Computed values

According to scalar-relativistic r²SCAN, an isolated pair of neutral B and Lu atoms (lowest electronic state found, spin-unrestricted) has an expectation value of the total spin-squared operator S² at r = 0.45 Å of 0.00, an expectation value of the total spin-squared operator S² at r = 0.5 Å of 0.00, an expectation value of the total spin-squared operator S² at r = 0.6 Å of 0.00, an expectation value of the total spin-squared operator S² at r = 0.7 Å of 0.00, an expectation value of the total spin-squared operator S² at r = 0.8 Å of 0.00 and an expectation value of the total spin-squared operator S² at r = 0.9 Å of 0.00. At the r2SCAN level, a Ru<sub>Al</sub> center in zinc blende AlAs (space group F-43m) (remark: this charge state isn't settled) shows a nearest-neighbor Ru-As distance (charge state -1) of 2.41 angstrom and a Ru off-site displacement, q = -1 of 0.01 angstrom. At the ωB97M-V with measured sublimation enthalpies and rev-vdW-DF2's formation energy of the solid level, the reaction 5 Nb(CH3)3Cl2(g) + 3 SiCl4(g) + 37/2 H2(g) → Nb5Si3(s) + 15 CH4(g) + 22 HCl(g) (remark: this method missed its lab check) shows a ΔH<sub>rxn</sub>(298 K) of -6.12 eV. At the PBEsol ΔSCF on r²SCAN+rVV10 geometries level, an N atom (in C9H23HfN3; bonded to 2 C and Hf) of the adsorbed product of the step O-Hf(NEtMe)3* + H → O-Hf(NEtMe)2(NMeCHMe)* + H2 (earlier: Hf(NEtMe)4 binds at O-H and loses NEtMe as HNEtMe) on (101) surface of α-cristobalite SiO<sub>2</sub> with a single-silanol density of 4.9 nm⁻² (adsorbed at a surface density of 0.61 × 10¹⁴ per cm²) (remark: not checked against measurements; the product may have lower forms) shows a XPS chemical shift of N 1s referenced to N bonded to 2 C and one Hf in TEMAHf vapor of -0.11 eV. According to optB88-vdW//r²SCAN+rVV10, the reaction O-H* + Ru(EtCp)(NC4H4) → O-Ru(NC4H4)* + EtCpH (Ru(EtCp)(NC4H4) = (ethylcyclopentadienyl)(pyrrolyl)ruthenium) on a-TiO<sub>2</sub> with a surface OH coverage of 4.1 per nm² (1.46 nm² of surface per supercell) (remark: not checked against measurements; one patch of a glass that a learned potential made) has a reaction energy to the adsorbed products, relative to the separated reactants of -0.23 eV. At the HSE06 level, Ta on Cd's site in zinc-blende CdS (space group F-43m) (with the pure elements as reservoirs) (remark: a hybrid suits this metal reservoir poorly; not checked against measurements) shows a midgap formation energy of 0.33 eV, a most stable charge state with the Fermi level at midgap of 3 e, a formation energy at the VBM for charge state +3 of -2.83 eV, a formation energy at the VBM for charge state +2 of -1.76 eV and a formation energy at the VBM for charge state +1 of -0.27 eV. According to LAK, PdAl<sub>2</sub> (space group Fm-3m) (r2SCAN-optimized geometry) has a ρ₀λ product (constant mean free path approximation) of 7.85 ×10⁻¹⁶ Ω m². At the r²SCAN+rVV10 level, one H2 molecule on free-standing pristine graphene (remark: r2SCAN+rVV10 missed its lab check on the few such cases measured) shows an E<sub>ad</sub> at the equilibrium physisorption distance (negative means bound) of -0.047 eV. At the ωB97X-D3(BJ) level, gaseous MoCl4(OEt) (name: tetrachloro(ethoxo)molybdenum) shows a Hirshfeld atomic charge of Mo of 0.72 e, a Hirshfeld q<sub>min</sub>(Cl) of -0.23 e, a most positive stockholder (Hirshfeld) charge of any Cl atom of -0.16 e, a stockholder (Hirshfeld) charge on the EtO ligand of 0.05 e, a Hirshfeld ρ<sub>s</sub>(Mo) of 0.79 and a minimum Cl atomic spin population (Hirshfeld) of 0.05. At the rev-vdW-DF2//r²SCAN+rVV10 level, the reaction O-H* + WCl5 → O-WCl4* + HCl at a full inhibitor layer of bis(dimethylamino)dimethylsilane (bound by SiMe2(NMe2)2 + H* → SiC4H12N* + C2H7N; 1.8 per nm²) on a-Al<sub>2</sub>O<sub>3</sub> with a surface OH coverage of 7.2 per nm² (1.11 nm² of surface per supercell) (remark: not checked against measurements; one patch of a glass that a learned potential made; the slab has a lower form) shows a reaction energy to the adsorbed products, relative to the separated reactants of -0.74 eV and a reaction energy from the separated reactants to the separated products of -0.79 eV. At the r2SCAN level, Cl at the [001] Σ13 (510) symmetric tilt grain boundary in fcc Cu (most stable site, solute coverage of 1 atom per 0.98 nm²) shows a shortest Cl-Cu distance from the solute of 2.25 angstrom, a net Bader charge of the Cl solute of -0.61 e and a Voronoi cell volume of the Cl solute of 14.6 Å³. At the rev-vdW-DF2 with HSE06 band edges level, Zr on Zn's site in wurtzite ZnO (space group P63mc) (with the pure elements as reservoirs) (remark: not checked against measurements) shows a midgap formation energy of -5.23 eV and a most stable charge state with the Fermi level at midgap of 2 e. According to r²SCAN ΔSCF on r²SCAN+rVV10 geometries, a Cl atom (bonded to Ti; accepting an H bond from O; one of 4 alike) of intact adsorbed TiCl4 on hydroxylated MgO(111) surface with 13.1 bridging OH groups per nm² (adsorbed at a surface density of 1.09 × 10¹⁴ per cm²) (remark: not checked against measurements; a bond of the surface opens) has a ΔE<sub>B</sub>(Cl 2p3/2) relative to Ti-bonded Cl in TiCl<sub>4</sub> gas of -5.02 eV, a Cl 2p3/2 binding-energy shift excluding final-state relaxation, relative to Cl bound to Ti in gaseous TiCl<sub>4</sub> of -4.16 eV and a final-state component ΔE<sub>final</sub> of the Cl 2p3/2 shift from Cl bonded to Ti in TiCl<sub>4</sub> gas of -0.86 eV. According to LDA on rescaled PBEsol geometries, the [0-11] step (for a miscut toward (100)) on the (211) surface of Mo (space group Im-3m) (obtained from the unreconstructed stepped (12 5 5) surface with single-layer steps and 15.3 Å terraces) (remark: the same calculation in r2SCAN+rVV10 missed its lab check; depends on the convention for the terraces' area, here their perpendicular projection) has a step formation energy E<sub>step</sub> per unit cell along the step of 476 meV and a step line energy of 108.0 meV/Å. According to PBEsol, Mg-Zr co-doped wurtzite Al<sub>0.75</sub>Sc<sub>0.25</sub>N with 2.08% Mg and 2.08% Zr on the cation sites (single-domain, fully relaxed Al<sub>34</sub>Sc<sub>12</sub>ZrMgN<sub>48</sub> supercell, one special quasi-random structure) (remark: the same calculation in r2SCAN+rVV10 missed its lab check) has a piezoelectric charge coefficient (d33) of 19.6 pm/V, a piezoelectric charge coefficient (d31) of -7.2 pm/V, a piezoelectric charge coefficient (d15) of -3.0 pm/V and a d<sub>33</sub>,f of a substrate-clamped film along the c axis of 11.06 pm/V. According to scalar-relativistic ωB97M-V, an isolated neutral As–Re atom pair (lowest electronic state found, relative to the separated-atom limit) (remark: not checked against measurements) has an interaction potential at an internuclear distance of 0.35 Å of 8505.9 eV, an interaction potential at an internuclear distance of 0.4 Å of 5792.0 eV, an interaction potential at an internuclear distance of 0.45 Å of 4079.5 eV, an interaction potential at an internuclear distance of 0.5 Å of 2930.6 eV, an interaction potential at an internuclear distance of 0.6 Å of 1533.5 eV and an interaction potential at an internuclear distance of 0.7 Å of 845.3 eV.